Calculated properties

Task: estimate the r²SCAN result for the Σ25 (430)[001] symmetric tilt grain boundary in rock-salt TiN.
Answer: radius of the largest interstitial hole, to the nearest nucleus 2.14 Å

Q: What does r²SCAN give for the Σ43 (761)[-111] symmetric tilt grain boundary in bcc Ta (remark: may depend on the cell's size)?
A: The radius of the largest interstitial hole, to the nearest nucleus is 1.99 Å.